First-principles data

DD-RSH-CAM run on 4H-silicon carbide [P6₃mc], Ba replacing Si, on the 2a site with 4 C neighbours at a mean 1.88 Å finished: E_ZPL (electron capture, initial charge 0) = 1.72 eV, reorganization energy for electron capture by the q = 0 defect = 0.40 eV, average phonon energy for electron capture in charge state 0 = 71 meV, Huang–Rhys factor S (lower bound, electron capture, q = 0) = 5.6, classical electron capture barrier for charge state 0 = 1.07 eV, vertical emission energy for radiative electron capture by the 0 state = 1.32 eV
DD-RSH-CAM run on GeSi₃ [P4̄m2], Zn interstitial, an ordered alloy (remark: a lower state may be missing; this method missed its lab check on levels) finished: 0–0 transition energy for hole capture starting from charge state 0 = 0.50 eV, lattice relaxation energy for hole capture by the 0 charge state = 0.02 eV, PL peak position for radiative hole capture by the 0 charge state = 0.48 eV, emission FWHM at 300 K for hole capture in charge state 0 = 0.08 eV